Simulation summary

Formula; Symmetry; Case; Method; Result
MgPdSi; P21/c; (100) surface, ending in Pd over MgSi; r²SCAN; shift of the outer Pd atoms toward the vacuum, relative to the slab midplane -0.33 Å
Magnéli phase V5O9; P-1; (001) surface, ending in O over V2O and O; r²SCAN; shift of the outer O atoms toward the vacuum, relative to the slab midplane 0.43 Å
double perovskite Sr2CoTeO6(011) surface; -; terminated by half a layer of Co, with O beneath; r2SCAN+U; shift of the outer Co atoms toward the vacuum, relative to the slab midplane -0.64 Å
orthorhombic Ba3As4(010) surface; Fdd2, orthorhombic; BaAs-terminated, with BaAs2 beneath; r2SCAN+rVV10; "shift of the outer As atoms toward the vacuum, relative to the slab midplane -0.05 Å; shift of the outer Ba atoms toward the vacuum, relative to the slab midplane -0.03 Å"
hexagonal ZrCoSn(10-10) surface; P-62m, hexagonal; terminated by half a layer of ZrCoSn, with Sn beneath; r²SCAN; "shift of the outer Co atoms toward the vacuum, relative to the slab midplane -0.29 Å; shift of the outer Sn atoms toward the vacuum, relative to the slab midplane 0.29 Å; shift of the outer Zr atoms toward the vacuum, relative to the slab midplane -0.35 Å"
triclinic Ba2CuTeO6(111) surface; P-1, triclinic; Ba-terminated, with O beneath; r²SCAN; shift of the outer Ba atoms toward the vacuum, relative to the slab midplane -0.30 Å
Gd2Ir3Al9; Cmcm; (110) surface, ending in Al over GdIr2Al5; r²SCAN; shift of the outer Al atoms toward the vacuum, relative to the slab midplane -0.07 Å
orthorhombic Cu2SiSe3(100) surface; Cmc21, orthorhombic; CuSe-terminated, with SiSe beneath; r²SCAN; "shift of the outer Cu atoms toward the vacuum, relative to the slab midplane -0.64 Å; shift of the outer Se atoms toward the vacuum, relative to the slab midplane 0.07 Å"
orthorhombic Sr3Zn4Ge4(114) surface; Immm, orthorhombic; Ge-terminated, with Ge and SrZn beneath; r²SCAN; shift of the outer Ge atoms toward the vacuum, relative to the slab midplane -0.07 Å
C7H8BNO2; P212121; (001) surface, ending in H over CH, H, H, CO, H, BO, C, HN and CH; r2SCAN+rVV10; shift of the outer H atoms toward the vacuum, relative to the slab midplane 0.04 Å
monoclinic La2Cu2P3(001) surface; C2/m, monoclinic; La-terminated, with P beneath; r²SCAN; shift of the outer La atoms toward the vacuum, relative to the slab midplane -0.14 Å
SrP3; C2/m; (001) surface, ending in Sr over 3 P; r²SCAN; shift of the outer Sr atoms toward the vacuum, relative to the slab midplane -0.31 Å
tetragonal Pt2RhSb(111) surface; P4/mmm, tetragonal; Pt2RhSb-terminated, with Pt2RhSb beneath; r²SCAN; "shift of the outer Pt atoms toward the vacuum, relative to the slab midplane -0.01 Å; shift of the outer Rh atoms toward the vacuum, relative to the slab midplane -0.07 Å; shift of the outer Sb atoms toward the vacuum, relative to the slab midplane 0.10 Å"
monoclinic Ba6TeSe2S3(100) surface; C2/m, monoclinic; Ba-terminated, with BaSeS beneath; r2SCAN+rVV10; shift of the outer Ba atoms toward the vacuum, relative to the slab midplane -0.04 Å
tetragonal Sr3Zr2O7(100) surface; I4/mmm, tetragonal; Sr3Zr2O7-terminated, with Sr3Zr2O7 beneath; r²SCAN; shift of the outer Zr atoms toward the vacuum, relative to the slab midplane -0.11 Å
monoclinic CoGe(010) surface; -; CoGe-terminated, with CoGe beneath; r²SCAN; "shift of the outer Co atoms toward the vacuum, relative to the slab midplane -0.10 Å; shift of the outer Ge atoms toward the vacuum, relative to the slab midplane 0.04 Å"
orthorhombic LuNiSn4(130) surface; Cmmm, orthorhombic; terminated by half a layer of Sn, with Sn and Sn beneath; r²SCAN; shift of the outer Sn atoms toward the vacuum, relative to the slab midplane 0.30 Å
brannerite-type MgV2O6(001) surface; -; O-terminated, with V beneath; r²SCAN; shift of the outer O atoms toward the vacuum, relative to the slab midplane 0.09 Å
orthorhombic MnFe5Al6(010) surface; Cmmm, orthorhombic; Fe2Al2-terminated, with MnFeAl2 beneath; r²SCAN; "shift of the outer Fe atoms toward the vacuum, relative to the slab midplane -0.10 Å; shift of the outer Al atoms toward the vacuum, relative to the slab midplane 0.17 Å"
theta-Ni2Si(0001) surface; -; terminated by half a layer of Ni, with NiSi beneath; r²SCAN; shift of the outer Ni atoms toward the vacuum, relative to the slab midplane -0.25 Å
tetragonal HfZr2Si2(110) surface; P4/mbm, tetragonal; terminated by half a layer of Hf, with Zr beneath; r²SCAN; shift of the outer Hf atoms toward the vacuum, relative to the slab midplane -0.15 Å
Be5Te3Se2; I-4m2; (100) surface, ending in Be5Te3Se2 over Be5Te3Se2; r²SCAN; "shift of the outer Se atoms toward the vacuum, relative to the slab midplane -0.09 Å; shift of the outer Te atoms toward the vacuum, relative to the slab midplane 0.26 Å"
orthorhombic BaP10(110) surface; Cmc21, orthorhombic; P-terminated, with P and P beneath; r²SCAN; shift of the outer P atoms toward the vacuum, relative to the slab midplane -0.09 Å
Ca2FeRhO6; P-1; (001) surface, ending in half a plane of Fe over O; r²SCAN; shift of the outer Fe atoms toward the vacuum, relative to the slab midplane -0.38 Å
orthorhombic BaLaAgS3(001) surface; Cmcm, orthorhombic; terminated by half a layer of BaAgS, with S beneath; r2SCAN+rVV10; "shift of the outer Ba atoms toward the vacuum, relative to the slab midplane -0.64 Å; shift of the outer S atoms toward the vacuum, relative to the slab midplane 0.08 Å; shift of the outer Ag atoms toward the vacuum, relative to the slab midplane -0.13 Å"
Tm3Os; Pnma; (001) surface, ending in 2 Tm over Tm; r²SCAN; shift of the outer Tm atoms toward the vacuum, relative to the slab midplane -0.01 Å
orthorhombic Mn5Ge2(021) surface; Ibam, orthorhombic; Mn-terminated, with Mn and MnGe2 beneath; r²SCAN; shift of the outer Mn atoms toward the vacuum, relative to the slab midplane -0.14 Å
tetragonal ZrMnRh2(111) surface; P4/mmm, tetragonal; ZrMnRh2-terminated, with ZrMnRh2 beneath; r²SCAN; "shift of the outer Zr atoms toward the vacuum, relative to the slab midplane 0.01 Å; shift of the outer Mn atoms toward the vacuum, relative to the slab midplane 0.02 Å; shift of the outer Rh atoms toward the vacuum, relative to the slab midplane -0.15 Å"
half-Heusler TiPtSn(110) surface; -; TiPtSn-terminated, with TiPtSn beneath; r²SCAN; "shift of the outer Ti atoms toward the vacuum, relative to the slab midplane -0.15 Å; shift of the outer Pt atoms toward the vacuum, relative to the slab midplane -0.16 Å; shift of the outer Sn atoms toward the vacuum, relative to the slab midplane 0.26 Å"
monoclinic Y2ZnO4(311) surface; C2/m, monoclinic; terminated by ZnO (out of Y2ZnO4), with Y2O3 (out of Y2ZnO4) and Y2ZnO4 beneath; r²SCAN; "shift of the outer Zn atoms toward the vacuum, relative to the slab midplane -0.34 Å; shift of the outer O atoms toward the vacuum, relative to the slab midplane -0.11 Å"
monoclinic Ba2W3O10(001) surface; C2/m, monoclinic; terminated by half a layer of O, with WO2 beneath; r2SCAN+U; shift of the outer O atoms toward the vacuum, relative to the slab midplane 0.13 Å
hexagonal MoRu3(10-10) surface; P63/mmc, hexagonal; terminated by 2 Ru, with MoRu beneath; r²SCAN; shift of the outer Ru atoms toward the vacuum, relative to the slab midplane -0.10 Å